1. bixbyite indium oxide, P-on-O substitution: HSE06 (remark: a further charge may be stable; not checked against measurements) highest stable charge q 5 e, lowest value of q among the stable charge states 0.00 e